According to r2SCAN meta-GGA, La₃NiInSbS₆ (P1, No. 1) (distant pair) (remark: doubtful: the reference from which the result counts may be unsound) has an energy change ΔE on forming the pair from isolated defects of -1.572 eV.

At the HISS level, an arsenic atom occupying a titanium lattice site (As_Ti) in B11 TiAu (site fraction 1/16) shows a density of states within about 0.4 eV of the Fermi energy of 0.336 states/eV per atom.

According to HSE06 hybrid DFT, a neutral yttrium-site vacancy (V_Y) in Y₃GaO (yttrium gallium oxide) (Pm3̄m, No. 221) (40-atom supercell) has a density of states within about 0.4 eV of the Fermi energy of 0.477 states/eV per atom.

At the DFT (PBEsol) level, a (001)-oriented surface of BaPtGe (barium platinum germanide) (P2₁3, No. 198) (10.1 Å thick film) shows an E_vac − E_F of 3.05 eV.

According to DFT (PBEsol), BaPbTiNbO6 (I4/mmm) has a density of states within about 0.4 eV of the Fermi energy of 0.231 states/eV per atom and a mixing enthalpy with respect to P4/mmm Pb₂TiNbO₆ and P4/mmm Ba₂TiNbO₆ of -1.660 meV per atom.

According to SevenNet-l3i5 (machine-learned potential), neutral interstitial aluminum (Alᵢ) in Ag₃Al₅ intermetallic (P2/m, No. 10) (32-atom host supercell, Ag-rich regime) has a ΔE_f of 1.67 eV.

According to HSE06 hybrid DFT, an indium atom occupying an iron lattice site (In_Fe) (next to 3 Fe and 5 Si) in Fe₁₁Si₅ (iron silicide) (Pm3̄m, No. 221) (9.09% In doping) has a density of states within about 0.4 eV of the Fermi energy of 0.305 states/eV per atom, a spin polarisation in the vicinity of the Fermi level of -28.43 %, a M_tot per cell of 25.08 Bohr magnetons and a maximum site-projected spin moment of 3.077 Bohr magnetons.

According to rev-vdW-DF2, HfZrTi2Sn2S12 (P1) has an orientationally averaged effective hole mass (harmonic average) of 0.900 mₑ and a mixing enthalpy with respect to Cm HfTiSnS₆ and Cm ZrTiSnS₆ of 0.124 meV per atom.

According to r2SCAN meta-GGA, a (101̄0)-oriented surface of PdPtSb₂ (palladium platinum antimonide) (P3̄m1, No. 164) (10.7 Å thick film) (remark: doubtful) has a density of states within about 0.2 eV of the Fermi energy of 0.504 states/eV per atom.

According to HISS, a sulfur atom occupying a chlorine lattice site (S_Cl) in CsMgTlCl₆ (cesium magnesium thallium chloride) (P312, No. 149) (site fraction 1/18) (remark: doubtful) has a calculated largest E_g near the Fermi energy of 2.878 eV.

At the HSE06 hybrid DFT level, a silver atom occupying a cadmium lattice site (Ag_Cd) in stannite Cu₂CdSiTe₄ (I4̄2m, No. 121) (site fraction 1/4) shows a calculated largest E_g near the Fermi energy of 1.222 eV and a calculated gap between the highest occupied and lowest unoccupied levels of 0.000 eV.

At the r2SCAN meta-GGA level, a (112̄0)-oriented surface of Al₂B₂P₃As (P3m1, No. 156) (7.0 Å thick film) shows a surface energy σ of 0.41 J/m².

At the DFT (PBEsol) level, PdNi2 (P-3m1) shows a density of states within about 0.2 eV of the Fermi energy of 1.616 states/eV per atom, a spin polarisation in the vicinity of the Fermi level of -70.19 % and a maximum site-projected spin moment of 0.753 Bohr magnetons.

According to r2SCAN meta-GGA, a neutral selenium-site vacancy (V_Se) (site 3 of 6) in ordered Cd₀.₆₂₅Hg₀.₃₇₅Se₀.₇₅Te₀.₂₅ (P1, No. 1) (32-atom cell, μ_i = μ_i(pure element)) has a ΔE_f of 2.95 eV.

According to DFT-LDA, a (100)-oriented surface of YBO₂Se (Cmc2₁, No. 36) (11.2 Å thick film) (remark: doubtful: it includes the strain energy of another functional's geometry) has a surface energy σ of 0.50 J/m².

According to PET-OMat-S (machine-learned potential), Rh₅Ni₄ intermetallic (I4/mmm, No. 139) has an isotropic shear modulus μ (Hill approximation) of 99.96 GPa, a Hill-averaged Young's modulus of 258.9 GPa, an elastic stiffness coefficient c11 of 365.0 GPa, an elastic stiffness coefficient c12 of 108.8 GPa, an elastic stiffness coefficient c13 of 166.1 GPa and an elastic stiffness coefficient c33 of 281.8 GPa.

At the optB88-vdW level, a (010)-oriented surface of roterbärite (CuPdBiSe₃) (11.9 Å thick film) shows an electron affinity χ of 5.08 eV.

At the HSEsol level, a (100)-oriented surface of VPd₇ intermetallic (I4/mmm, No. 139) (7.7 Å thick film) shows a density of states within about 0.2 eV of the Fermi energy of 0.471 states/eV per atom.

At the vdW-DF-C09 level, a neutral Se-on-Sn antisite (site 1 of 2) in TaSn3Se8 (P-3m1) (36-atom cell) shows a density of states within about 0.4 eV of the Fermi energy of 0.216 states/eV per atom.

At the AM05 level, a (112̄0)-oriented surface of LaCo₂ intermetallic (P6/mmm, No. 191) (7.8 Å thick film) shows a magnetic moment of 0.61 μ_B/atom.

According to HSE06 hybrid DFT, a neutral Li interstitial in Sc2AsSb (P63/mmc) (32-atom cell) has a density of states within about 0.4 eV of the Fermi energy of 0.218 states/eV per atom.

According to r²SCAN+rVV10, a thallium atom occupying a tin lattice site (Tl_Sn) in α-SnO (site fraction 1/16) has a density of states within about 0.4 eV of the Fermi energy of 0.077 states/eV per atom.

According to DFT (PBEsol), a neutral antimony-site vacancy (V_Sb) in ordered Ga₀.₂₅Al₀.₇₅As₀.₅Sb₀.₅ (P4̄m2, No. 115) (32-atom supercell) (remark: doubtful) has a M_tot per cell of 0.282 Bohr magnetons and a maximum site-projected spin moment of 0.040 Bohr magnetons.

At the HISS level, ordered In₀.₃₇₅Ga₀.₆₂₅Se₀.₅S₀.₅ (Pm, No. 6) shows a calculated smallest direct gap of 2.117 eV and an orientationally averaged effective hole mass (harmonic average) of 0.395 mₑ.